ZnGa2Te2Se2 in C2 / DFT-PBEsol / transverse sound velocity vt of the polycrystalline aggregate: 2.040 km s⁻¹ / Debye temperature from elastic wave velocities: 225.7 K
Co5Al2 in R-3m / DFT-PBEsol / transverse sound velocity vt of the polycrystalline aggregate: 2.983 km s⁻¹ / Debye temperature from elastic wave velocities: 447.5 K
TiSe in P4/mmm / DFT-PBEsol / transverse sound velocity vt of the polycrystalline aggregate: 3.979 km s⁻¹ / Debye temperature from elastic wave velocities: 520.9 K
YInO3 in R3c / DFT (LDA) / transverse sound velocity vt of the polycrystalline aggregate: 3.048 km s⁻¹ / Debye temperature from elastic wave velocities: 431.1 K
Li2InAlSe3S in P1 / MACE-MPA-0 (machine-learned potential) / transverse sound velocity vt of the polycrystalline aggregate: 2.208 km s⁻¹ / Debye temperature from elastic wave velocities: 252.6 K
RbCdYBrCl5 in P1 / DFT-PBEsol / transverse sound velocity vt of the polycrystalline aggregate: 1.319 km s⁻¹ / Debye temperature from elastic wave velocities: 137.6 K
ordered In0.5Al0.25Ga0.25Se in P1 / SevenNet-l3i5 (machine-learned potential) / transverse sound velocity vt of the polycrystalline aggregate: 1.525 km s⁻¹ / Debye temperature from elastic wave velocities: 166.1 K
RuCuAl in I4mm / DFT-PBEsol / transverse sound velocity vt of the polycrystalline aggregate: 2.851 km s⁻¹ / Debye temperature from elastic wave velocities: 407.1 K
AuCuInGaTeSe3 in P1 / PET-OMat-S (machine-learned potential) / transverse sound velocity vt of the polycrystalline aggregate: 1.602 km s⁻¹ / Debye temperature from elastic wave velocities: 178.7 K
TiPdTe4 in P-3m1 / DFT-PBEsol / transverse sound velocity vt of the polycrystalline aggregate: 1.839 km s⁻¹ / Debye temperature from elastic wave velocities: 207.8 K
ScNiC2 in Amm2 / DFT-PBEsol / transverse sound velocity vt of the polycrystalline aggregate: 4.537 km s⁻¹ / Debye temperature from elastic wave velocities: 688.8 K
Sr2As2O2Te3 in C2/m / DFT-PBEsol / transverse sound velocity vt of the polycrystalline aggregate: 2.067 km s⁻¹ / Debye temperature from elastic wave velocities: 235.2 K